Q: What does DFT-PBEsol give for CsCl-type TmAu (Pm-3m)?
A: The enthalpy of formation is -0.91 eV atom⁻¹.

Q: What does DFT-PBE give for monoclinic Li2WO3(TeO3) (P21/c)?
A: The enthalpy of formation is -1.88 eV atom⁻¹.

Q: What does RPBE give for ilmenite NaBiO3 (R-3)?
A: The enthalpy of formation is -1.03 eV atom⁻¹.

Q: What does LAK give for cooperite (platinous sulfide)?
A: The enthalpy of formation is -0.64 eV atom⁻¹.
As measured, it has a formation enthalpy of -19.7 kcal/mol (298 K).

Task: estimate the DFT-r2SCAN result for double perovskite Ca2AlTaO6.
Answer: enthalpy of formation -3.37 eV atom⁻¹

Q: What does r²SCAN, corrected for spin-orbit coupling give for rock salt ytterbium(II) sulfide?
A: The enthalpy of formation is -2.45 eV atom⁻¹.
Measurements on it find a formation enthalpy of -97.9 kcal/mol, or -2.12 eV/atom (298 K).

Q: What does PET-OMATPES (a learned potential that was trained on r²SCAN), at its own relaxed structure and not DFT's give for tetragonal LuAu2 (I4/mmm)?
A: The enthalpy of formation is -0.96 eV atom⁻¹.

Q: What does rev-vdW-DF2 give for chalcopyrite copper thiogallate?
A: The enthalpy of formation is -0.62 eV atom⁻¹.